DFT results

HSE06 ΔSCF on r²SCAN+rVV10 geometries gives a surface Ti atom (bonded to 6 O; 1.4 Å below the adsorbate-free surface's top heavy atom) beside intact adsorbed HfCl4 on hydroxyl-covered anatase TiO2(001) with a terminal OH density of 4.7 × 10¹⁴ cm⁻² (θ = 0.78 nm⁻²) (remark: its lab check passed, but had no case like this; the real surface's full reconstruction is left out; less sure for a transition metal in a compound) a XPS chemical shift of Ti 2p3/2 from the substrate component of -0.50 eV.

PBEsol ΔSCF on r²SCAN+rVV10 geometries predicts that a Ti atom (bonded to 4 N, and to As of the surface) of intact adsorbed Ti(NMe2)4 on bare GaAs(110) (coverage 0.74 per nm²) (remark: not checked against measurements; less sure, as electrons probably drifted into a level that the hole pulls down; less sure for a transition metal in a compound) has a core-level Ti 2p3/2 binding-energy shift (relative to Ti bonded to 4 N in gaseous Ti(NMe2)4) of 0.48 eV.